Simulation summary

r2SCAN + SOC predicts that FePd6Te (space group P4/mmm) has a m_orb(Fe) for M ∥ c of 0.046 μ_B and an orbital contribution to the Fe magnetic moment with spins oriented along the a axis of 0.059 μ_B.
r2SCAN + SOC gives CrVO4-type FeVO4 a m_orb(Fe) for M ∥ c of 0.016 μ_B and an orbital contribution to the Fe magnetic moment with spins oriented along the a axis of 0.014 μ_B.
r2SCAN + SOC gives BaMnP2S8 (space group P-3) a m_orb(Mn) for M ∥ c of -0.001 μ_B and an orbital contribution to the Mn magnetic moment with spins oriented along the a axis of 0.006 μ_B.
r2SCAN + SOC predicts that MnSnTe4 (space group P2/m) has an orbital magnetic moment of manganese with spins along [1 0 −0.01] of 0.053 μ_B.
r2SCAN + SOC gives Ti5FeSb3 (space group P6_3/mcm) an orbital contribution to the Fe magnetic moment with spins oriented along the a axis of 0.043 μ_B.
r2SCAN + SOC predicts that SrFe6Ge6 (space group P6/mmm) has a m_orb(Fe) for M ∥ c of 0.062 μ_B and an orbital contribution to the Fe magnetic moment with spins oriented along the a axis of 0.062 μ_B.
r2SCAN + SOC predicts that Co3Rh2Ir4 (space group C2/m) has an orbital magnetic moment of rhodium with spins along [1 0 0.53] of 0.024 μ_B and an orbital moment μL of Rh for b-axis magnetisation of 0.027 μ_B.
r2SCAN + SOC gives TiVCo2 (space group P4/mmm) a m_orb(V) for M ∥ c of 0.004 μ_B and an orbital contribution to the Ti magnetic moment with spins oriented along the a axis of -0.011 μ_B.
r2SCAN + SOC gives FeAuZn (space group P4/nmm) a m_orb(Fe) for M ∥ c of 0.062 μ_B and an orbital contribution to the Fe magnetic moment with spins oriented along the a axis of 0.040 μ_B.
r2SCAN + SOC predicts that Sc2Co7 (space group C2/m) has an orbital magnetic moment of scandium with spins along [1 0 −4] of -0.025 μ_B and an orbital moment μL of Sc for b-axis magnetisation of -0.016 μ_B.
r2SCAN + SOC gives V4FeRu (space group P4/mmm) a m_orb(Fe) for M ∥ c of 0.038 μ_B, a m_orb(Ru) for M ∥ c of 0.010 μ_B, an orbital contribution to the Fe magnetic moment with spins oriented along the a axis of 0.039 μ_B and an orbital contribution to the Ru magnetic moment with spins oriented along the a axis of 0.009 μ_B.
r2SCAN + SOC gives TlCrGeCl6 (space group P312) an orbital magnetic moment of chromium with spins along [1 0 −0.03] of -0.018 μ_B and an orbital magnetic moment of chromium with spins along [120] of -0.018 μ_B.